Q: What does r²SCAN give for CuP2Si in I-42d (under uniaxial strain of -3.6% in the [100] direction, other dimensions fixed)?
A: The density of states within about 0.2 eV of the Fermi energy is 0.496 states/eV per atom and the σ_uniaxial (tensile > 0) is -3.875 GPa.

Task: estimate the DFT-LDA result for C6H6O4 in P21.
Answer: electron effective mass 2.67 m_e